Simulation summary

At the r²SCAN level, Si:Te (Fd-3m, [Te] = 7.7×10²⁰ cm⁻³, 1.56% of Si sites) (periodic neutral impurities, r2SCAN lattice of the undoped host, spin-orbit coupling neglected) (remark: not checked against measurements) shows a shift on doping of the lowest level into which the conduction band edge splits of -0.172 eV, a spectral weight of the lowest level into which the conduction band edge splits of 83 %, a shift on doping of the second-lowest level into which the conduction band edge splits of 0.340 eV and a spectral weight of the second-lowest level into which the conduction band edge splits of 9 %.